Computed values

* trigonal Ca₅Cu₄S₇ [P3̄m1]: r²SCAN net magnetic moment 0.00 μB/atom
* cubic Co₂ZnAl [Fm3̄m]: r²SCAN net magnetic moment 0.00 μB/atom
* cubic Cr₄CH₃ [Pm3̄m]: OFR2 net magnetic moment 0.02 μB/atom
* V2ZnSn2 [P3m1]: r²SCAN net magnetic moment 0.17 μB/atom
* orthorhombic Hf₂PNSe [Pnma]: r²SCAN+rVV10 net magnetic moment 0.00 μB/atom
* hexagonal NaCdAs [P6₃mc]: r²SCAN+rVV10 net magnetic moment 0.00 μB/atom
* monoclinic Cr₂Mo₂Te₅ [C2/m]: r²SCAN+rVV10 (remark: the magnetic order is undecided) net magnetic moment 0.00 μB/atom
* trigonal Rb₂PtHg [P3̄m1]: r²SCAN net magnetic moment 0.00 μB/atom
* rhombohedral AlCrGeSe₅ [R3m]: r²SCAN+rVV10 (remark: the magnetic order is undecided) net magnetic moment 0.37 μB/atom
* rhombohedral Hf₃P₂S₃ [R3̄m]: r²SCAN+rVV10 net magnetic moment 0.00 μB/atom
* Y2CoNi9 [Pmma]: r²SCAN net magnetic moment 0.42 μB/atom
* Cu13Ta4Ni2WS20 [P-42m]: r²SCAN+rVV10 (remark: the magnetic order is undecided) net magnetic moment 0.03 μB/atom
* tetragonal ZnMoF₅ [I4̄]: r²SCAN+U net magnetic moment 0.00 μB/atom
* monoclinic Sn₂WO₄ [P2₁/c]: r²SCAN+rVV10 net magnetic moment 0.00 μB/atom
* Pt2Os3O7 [Pnma]: r²SCAN net magnetic moment 0.00 μB/atom
* monoclinic CuHfSnO₅ [Cc]: r²SCAN+rVV10 net magnetic moment 0.12 μB/atom
* InAlF4 [P4/mbm]: r²SCAN+rVV10 net magnetic moment 0.00 μB/atom
* triclinic Ta₆GeBi [P1̄]: r²SCAN net magnetic moment 0.00 μB/atom
* RaSnF6 [F-43m]: r²SCAN net magnetic moment 0.00 μB/atom
* triclinic Ni₂NbO₅ [P1̄]: r²SCAN+U net magnetic moment 0.38 μB/atom
* tetragonal TlPm₄Se₃ [I4/mmm]: r²SCAN+rVV10 (remark: 4f moments left out) net magnetic moment 0.00 μB/atom
* orthorhombic TaMnAl [Cmcm]: r²SCAN net magnetic moment 0.00 μB/atom
* Sr2ZnGeS5 [Pbca]: r²SCAN+rVV10 net magnetic moment 0.00 μB/atom
* trigonal CuMg₄Mo₆N₁₂ [P312]: PBEsol net magnetic moment 0.00 μB/atom